Simulation summary

β-Si3N4(10-10) (4.5 NH2/nm², 4.5 NH/nm²), surface N atom (bonded to 3 H and Si; donating an H bond to F, donating an H bond to N; level with the adsorbate-free surface's top heavy atom) beside intact adsorbed WF6, 0.76 nm⁻² coverage by r2SCAN+rVV10 (remark: a bond of the surface opens) -> smallest bonded N–H distance 1.02 angstrom, largest bond length d(N–H) 1.07 angstrom, length of the N–Si bond 1.83 angstrom, H···acceptor distance of the hydrogen bond donated to N 1.68 angstrom, H···acceptor distance of the hydrogen bond donated to F 1.74 angstrom